| Formula | System | Theory | Remark | Result |
|---|---|---|---|---|
| the aqueous cleavage of the B-O bond of BF2-OSi(OH)3 (a cluster model of borosilicate glass) by H3PO4 | 3 further explicit waters, etchant at 1 mol/L, associative path | PBE0-D3(BJ)/SMD//B3LYP-D4 | this method missed its lab check | relative Gibbs energy of the intermediate adduct (25 °C, separated reactants taken as zero) -36.8 kJ mol⁻¹ |
| the aqueous cleavage of the Si-Si bond of SiH2(SiH3)-SiH3 (a cluster model of silicon) by F⁻ | no further explicit waters, etchant at 1 mol/L, associative path | DLPNO-CCSD(T)/CBS//B3LYP-D4 plus ωB97M-V/SMD solvation | this method missed its lab check; with so few waters the separated reactants lie too high, so the etchant seems too reactive | relative Gibbs energy of the intermediate adduct (25 °C, separated reactants taken as zero) -22.1 kJ mol⁻¹; relative free energy of the product complex (PC) at 25 °C, with the sum of the isolated reactants set to zero 19.3 kJ mol⁻¹ |
| H3PO4-mediated hydrolytic cleavage of the Si–Si bond of the silicon model cluster Si(OH)3-SiH3 in water | 3 additional explicit H₂O, etchant at 1 mol L⁻¹, associative reaction path | PBE0-D3(BJ)/SMD//B3LYP-D4 | this method missed its lab check | relative Gibbs energy of the intermediate adduct (25 °C, separated reactants taken as zero) 62.7 kJ mol⁻¹ |
| the aqueous cleavage of the Si-O bond of Si(OH)F2-OSiH3 (a cluster model of SiO2) by acetic acid | 3 further explicit waters, etchant at 1 mol/L, associative path | ωB97M-V/SMD//B3LYP-D4 | this method missed its lab check | relative Gibbs energy of the intermediate adduct (25 °C, separated reactants taken as zero) 35.0 kJ mol⁻¹; relative free energy of the product complex (PC) at 25 °C, with the sum of the isolated reactants set to zero 42.2 kJ mol⁻¹ |
| the aqueous cleavage of the Al-Sb bond of Al(OH)2(H2O)-SbH2 (a cluster model of AlSb) by water | 3 further explicit waters, in pure water, hydrolysis | PBE0-D3(BJ)/SMD//B3LYP-D4 | this method missed its lab check; includes the metal's uptake of water; the metal may hold too few waters | ΔG_INT relative to infinitely separated reactants (bond cleaved, no new group besides water bound to the metal), 25 °C 5.0 kJ mol⁻¹; free energy of the hydrogen-transfer transition state TS2 with respect to the isolated reactants at 25 °C 1.1 kJ mol⁻¹ |
| aqueous OH⁻ attack on the Si-H bond of Si(SiH3)2F-H, a cluster model of silicon, in the presence of N(CH3)4⁺ | associative mechanism, 3 additional explicit waters, preformed etchant complex at 1 mol/L | PBE0-D3(BJ)/SMD//B3LYP-D4 | this method missed its lab check | relative Gibbs energy of the intermediate adduct (25 °C, separated reactants taken as zero) -17.7 kJ mol⁻¹; ΔG‡ of TS2 measured from the separated reactants at 25 °C (Si–H scission and 2 H transfers) 19.2 kJ mol⁻¹; relative free energy of the product complex (PC) at 25 °C, with the sum of the isolated reactants set to zero -91.7 kJ mol⁻¹ |